DFT results

crystal	system	functional	remark	A(¹⁹⁷Au) principal value (smallest in magnitude) [MHz]	middle-magnitude ¹⁹⁷Au hyperfine A-tensor eigenvalue [MHz]	largest-magnitude ¹⁹⁷Au hyperfine A-tensor eigenvalue [MHz]	core-polarization contribution to the isotropic ¹⁹⁷Au hyperfine coupling [MHz]
diamond cubic Si	substitutional gold impurity paired with interstitial manganese, charge +1, spin 3/2, about C3v symmetry, nucleus: Au with 4 Si at 2.34 to 2.50 Å and 1 Mn at 2.57 Å, part of the defect, 2.57 Å from the atom with the most spin	HSE06	transition-metal guests' couplings missed their lab check; may be spin-contaminated; sensitive to the k-mesh; the orbital term is left out, and may be large	17.7	17.7	28.0	3.15